| Formula | Case | Theory | Remark | Initial-state oxygen 1s core-electron binding energy minus its mean value in the film without defects [eV] | Initial-state O 1s core-level binding energy shift relative to the same atom in the defect-free structure [eV] |
|---|---|---|---|---|---|
| amorphous InGaZnO4 of low density (4.75 g/cm³) | O atom (bonded to 1 In and 2 Ga; 3.71 Å from the defect) at an O vacancy holding one H (charge -1; as H on metal; the missing O was bonded to 1 In, 1 Ga and 1 Zn; nearest metals In at 1.7 Å, Zn at 1.8 Å, Ga at 2.3 Å, In at 3.7 Å and In at 4.2 Å) | r²SCAN | not checked against measurements; a learned potential made the glass; metals trap two of the electrons, and in HSE06 such forms are almost never as stable as charge +1; without the cell's charged background, about 0.2 eV higher per unit of positive charge; with the core hole its sign may differ | -0.17 | -0.25 |